Simulation summary

crystal  system  method  remark  bond dissociation energy at 0 K [eV]
the gas-phase dissociation GaCl(OH) → Ga(OH) + Cl  -  r2SCAN-D4//ωB97X-D3(BJ)  not checked against measurements  2.36
the gas-phase dissociation AlMe(NH3) → Al(NH3) + CH3  -  CCSD(T)//ωB97X-D3(BJ)  not checked against measurements; a structure keeps a stray imaginary mode  2.97
gas-phase bond fission of SO₂I₂ yielding SOI₂ + O  -  ωB97M-V//ωB97X-D3(BJ)  not checked against measurements  3.99
gas-phase dissociation NiCpH → NiCp + H  -  CCSD(T)//ωB97X-D3(BJ)  not checked against measurements  2.76
the gas-phase dissociation GaClBr2 → GaBr2 + Cl  -  r2SCAN-D4//ωB97X-D3(BJ)  not checked against measurements  4.00
gas-phase dissociation SiEt(OMe)3 → SiEt(OMe)2 + OCH3  -  ωB97M-V//ωB97X-D3(BJ)  not checked against measurements  5.26
gas-phase dissociation EtOH → OEt + H  parent molecule: ethanol  ωB97M-V//ωB97X-D3(BJ)  not checked against measurements; a structure keeps a stray imaginary mode  4.32
gas-phase dissociation B(CH2Ph)Cl2 → B(CH2Ph)Cl + Cl  -  PBE0-D3(BJ)//ωB97X-D3(BJ)  not checked against measurements  5.14
gas-phase dissociation FeCp(SiH3)(CO)2 → FeCp(SiH3)(CO) + CO  -  ωB97M-V//ωB97X-D3(BJ)  not checked against measurements; the double hybrid and the other functionals disagree  1.64
gas-phase dissociation SnCl(OMe) → Sn(OMe) + Cl  -  ωB97M-V//ωB97X-D3(BJ)  not checked against measurements  4.18
gas-phase dissociation Sn(OH)(dmap) → Sn(dmap) + OH  dmap: 1-dimethylamino-2-propoxo  ωB97M-V//ωB97X-D3(BJ)  not checked against measurements  4.17
gas-phase dissociation BH2Me → BH2 + CH3  -  CCSD(T)//ωB97X-D3(BJ)  not checked against measurements  4.46
TeO₂ + OH dissociation channel of the isolated TeO₂(OH) molecule  -  ωB97M-V//ωB97X-D3(BJ)  not checked against measurements  1.67
the gas-phase dissociation AcOtBu → (CH3)3COC(O)CH2 + H  parent molecule: tert-butyl acetate  PBE0-D3(BJ)//ωB97X-D3(BJ)  not checked against measurements  4.04
gas-phase bond fission of Nb(O)H₂ yielding NbH₂ + O  -  ωB97M-V//ωB97X-D3(BJ)  not checked against measurements  7.65
the gas-phase dissociation La(SiH3)Cl2 → LaCl2 + SiH3  -  CCSD(T)//ωB97X-D3(BJ)  not checked against measurements  2.36